Formula  Symmetry  Case  Functional  Remark  Result  experiment
ZrTaB2  P4/mmm  -  PW91  -  average volume per atom 13 Å³/atom  -
antifluorite Na2Te  -  -2.4% biaxial strain in (001), no Poisson relaxation  PBE0@PBE  -  calculated electronic band gap 3.7 eV  -
Al4Sb3P  P-43m  -  DFT (PBE)  -  enthalpy of mixing ΔH_mix from the F-43m end members AlP and AlSb 50.27 meV per atom  -
Ti3AlGe  Pm-3m  -  DFT (PBE)  -  average volume per atom 20 Å³/atom  -
MgSc  Pm-3m  at the lattice parameters of MgLa  DFT (r2SCAN)  doubtful  λep 0.480  -
BaAgSF  P4/nmm  -  PET-OMAD-S (machine-learned potential)  -  Voigt–Reuss–Hill shear modulus 27.88 GPa; Hill Young's modulus EH 71.83 GPa; C11 102.9 GPa; C12 33.60 GPa; C13 41.54 GPa; C33 73.49 GPa  -
Y2ScAlN4  R-3m  -  DFT (PBE)  doubtful: the gap is so narrow that the bands may be inverted  hole effective mass (harmonic mean over directions) 0.412 m₀  -
rock-salt CaSe  Fm-3m  (001) plane strained biaxially by +1%  DFT (PBEsol)  -  calculated density 3.850 g/cm3; nearest-neighbor distance averaged over all atoms 2.924 Å; shortest Ca–neighbor distance in the first coordination shell 2.924 Å; distance from Ca to its farthest first-shell neighbor 2.963 Å; strain along the (001) plane normal -0.316 %  unstrained CaSe (cubic, Fm-3m): density = 3.8 g/cm³ (298 K)
zinc-blende ZnSe  -  (111) plane strained biaxially by +2%  DFT (PBEsol)  -  a-axis lattice constant 5.682 Å; calculated density 5.231 g/cm3; nearest-neighbor distance averaged over all atoms 2.443 Å; shortest Zn–neighbor distance in the first coordination shell 2.443 Å; distance from Zn to its farthest first-shell neighbor 2.466 Å; strain along the (111) plane normal -1.276 %  unstrained ZnSe (F-43m): density = 5.26 g/cm³ (theoretical density); unstrained ZnSe (zincblende, F-43m): a = 5.67 Å (300 K)
rock-salt TaC  -  +1.2% uniaxial deformation along [001]  DFT (PBE)  -  bulk resistivity × MFP, basal plane 7.084 10⁻¹⁶ Ω m²; bulk resistivity × MFP, c direction 7.159 10⁻¹⁶ Ω m²; E(ε) − E(0) 2.666 meV per atom; uniaxial stress (tension positive) 6.778 GPa  -
hexagonal CdTe  -  pressurized to 4.5 GPa  DFT (PBEsol)  -  C33 91.10 GPa; C44 8.87 GPa; ν_VRH 0.419; longitudinal acoustic velocity (polycrystalline average) 3.455 km s⁻¹; vt (polycrystal) 1.292 km s⁻¹; Debye temperature from elastic constants 138.4 K  CdTe (F-43m) at ambient pressure: longitudinal speed of sound = 3.08 km/s, Debye temperature = 160 K (calorimetric, limit T to 0 K); CdTe (zincblende, F-43m) at ambient pressure: Poisson's ratio = 0.41, transverse speed of sound = 1.7 km/s (300 K)
wurtzite BeO  -  pressurized to 3 GPa  DFT (PBEsol)  -  Debye temperature from elastic constants 1245 K  BeO (P63mc) at ambient pressure: Debye temperature = 1200 K (approximate)